Simulation summary

- bare Cu(111) versus methylated amorphous SiO$_{2}$ (a model of SiOCH), with 2.8 Si-CH$_{3}$ and 1.4 OH per nm², initial uptake of tricarbonyl(2,3-dimethylbutadiene)ruthenium after the inhibitor acetic acid (100 Pa; a full layer wherever it stays), partial pressure of the precursor: 10 Pa: transition-state theory on rev-vdW-DF2//r²SCAN+rVV10 (no better than guessing on published processes) (remark: this method missed its lab check on sticking probabilities; first steps on ideal surfaces, not a film's selectivity; one patch of a glass that a learned potential made; the slab may have a lower form; this approach missed its lab check on selectivity; uptake on Cu(111) is rough; uptake on SiOCH may be too high) base-10 logarithm of the uptake rate on Cu(111) relative to SiOCH at 150 °C -7.6, base-10 logarithm of the uptake rate on Cu(111) relative to SiOCH at 250 °C -6.5